First-principles data

AlIn5P6 in P-31m was studied in PBEsol (remark: doubtful: the cell and its end members may not have kept one structure), where its energy of mixing ΔE_mix (reference states: AlP and InP, both in space group P63/mmc) equals 28.73 meV per atom.
B2 ScZn in Pm-3m was studied in PBEsol, where its calculated E_gap equals 0.00 eV.
Zr6C2B in P-31m (at the lattice parameters of Zr6C2N) was studied in PBEsol, where its average DOS within approximately ±0.2 eV of the Fermi level equals 0.827 states/eV per atom.
Within WC, PtAuAgIn in P4_2/mmc is found to have an average DOS within approximately ±0.2 eV of the Fermi level of 0.357 states/eV per atom.